Computed values

Q: What does r²SCAN+rVV10 shifted to the HSE06 gap give for EuRb2I4 in Pbam, no. 55?
A: The direct-transition absorption onset at α = 1 × 10⁴ cm⁻¹ is 3.56 eV, the theoretical offset of the absorption onset above the band gap is 0.13 eV, the direct-transition absorption onset at α = 10 × 10⁴ cm⁻¹ is 7.00 eV, the direct-transition absorption coefficient α(589 nm) is 0.00 per μm and the limiting efficiency of a 0.5-micrometre-thick solar cell based on the direct absorption spectrum is 1.1 %.